Simulation summary

tetragonal La3GeN (No. 123)
functional: DFT-r2SCAN
mass per unit volume: 6.78 g/cm^3
crystal binding energy relative to isolated atoms: 5.06 eV/atom
density of states at the Fermi level: 0.477 per eV per atom

rhombohedral MoBeN2 (No. 160)
functional: DFT-r2SCAN
mass per unit volume: 6.28 g/cm^3
E_compound − E_competing phases: -76 meV atom⁻¹
crystal binding energy relative to isolated atoms: 5.66 eV/atom